Calculations on ZrTi₂WC₄ [C2/m, No. 12] with DFT-PBEsol yield an elastic Debye temperature of 746.6 K.
Calculations on CdZn3STe3 [Amm2] with MACE-MPA-0 (machine-learned potential) yield an elastic Debye temperature of 211.9 K.
Calculations on RbKZnSi [Amm2, No. 38] with SevenNet-0+D3(BJ) (machine-learned potential) yield an elastic Debye temperature of 155.5 K.
With PET-MAD-S 1.6 (machine-learned potential), we obtain for NaB6C [Amm2] an elastic Debye temperature of 1346 K.
With DFT-PBEsol, we obtain for FrLuS2 [P63/mmc] an elastic Debye temperature of 222.3 K.
With DFT-PBEsol, we obtain for TiSnS₄ [P2₁/c, No. 14] an elastic Debye temperature of 368.1 K.
Calculations on Fe2Sn13 [P-1] with DFT-PBEsol yield an elastic Debye temperature of 184.4 K.
With DFT-PBEsol, we obtain for Ti2SnO6 [P-31m] an elastic Debye temperature of 686.7 K.
With DFT-HSE06, we obtain for SrInGaO₄ [Imma, No. 74] an elastic Debye temperature of 343.8 K.
Calculations on TiMn₂Sb [Fm3̄m, No. 225] with DFT-PBEsol yield an elastic Debye temperature of 496.6 K.
With GFN1-xTB (tight binding), we obtain for open-framework Si (Si24) [Cmcm, No. 63] an elastic Debye temperature of 476.7 K. Experimentally, Si (diamond, Fd-3m) has a Debye temperature of 658 K (below 4 K).
With DFT-PBEsol, we obtain for Sr₃Rh₄Zn₂ [C2/m, No. 12] an elastic Debye temperature of 261.8 K.
Calculations on K₂O₆IBr [R3m, No. 160] with DFT-PBEsol yield an elastic Debye temperature of 257.7 K.
With MACE-MPA-0+D3(BJ) (machine-learned potential), we obtain for MgZnGeSiAs₄ [I4̄, No. 82] an elastic Debye temperature of 271.7 K.
Calculations on BeAg₂SnSe₄ [I4̄, No. 82] with DFT-PBEsol yield an elastic Debye temperature of 209.3 K.
With DFT-PBEsol, we obtain for MgYPd [Pnma] an elastic Debye temperature of 255.8 K.
With PET-OMat-S (machine-learned potential), we obtain for MgZnSiGeP₄ [I4̄, No. 82] an elastic Debye temperature of 433.2 K.
With DFT-PBEsol, we obtain for Sr₄IrPd [C2/c, No. 15] an elastic Debye temperature of 140.3 K.
With DFT-PBEsol, we obtain for Mo₂PtC [P3̄m1, No. 164] an elastic Debye temperature of 450.9 K.
Calculations on Sr₄ZnCdO₆ [C2/m, No. 12] with MACE-MPA-0 (machine-learned potential) yield an elastic Debye temperature of 372.5 K.
With PET-OMat-S (machine-learned potential), we obtain for ScNaNb2O7 [C2] an elastic Debye temperature of 392.7 K.
With SevenNet-l3i5 (machine-learned potential), we obtain for Zr8Zn2CdInC4 [Imm2] an elastic Debye temperature of 353.3 K.
Calculations on Y₅SiTe₅ [C2/m, No. 12] with MACE-MPA-0 (machine-learned potential) yield an elastic Debye temperature of 255.2 K.
With DFT-r2SCAN, we obtain for Ti₃NbCo₄Cu₂ [Amm2, No. 38] an elastic Debye temperature of 436.6 K.
With SevenNet-0 (machine-learned potential), we obtain for PtAg₄Cu₃ [Pmmm, No. 47] an elastic Debye temperature of 213.5 K.
Calculations on TiRh₂Au₆ [Immm, No. 71] with PET-OMat-S (machine-learned potential) yield an elastic Debye temperature of 209.8 K.
Calculations on YGa₄ScN₆ [C2/m, No. 12] with PET-MAD-S 1.6 (machine-learned potential) yield an elastic Debye temperature of 619.5 K.
With DFT-PBEsol, we obtain for Sc₃Ag₃Te₄Se₂ [C2/m, No. 12] an elastic Debye temperature of 217.8 K.
With DFT-r2SCAN, we obtain for TiV₂MoSi₂ [Pm, No. 6] an elastic Debye temperature of 391.8 K.
With DFT-PBEsol, we obtain for Na4BaAs2 [R-3m] an elastic Debye temperature of 252.2 K.
Calculations on CsRbHg₂ [P1̄, No. 2] with PET-MAD-S 1.6 (machine-learned potential) yield an elastic Debye temperature of 87.28 K.
Calculations on Rb₂GeClI₂Br [Immm, No. 71] with PET-MAD-S 1.6 (machine-learned potential) yield an elastic Debye temperature of 139.6 K.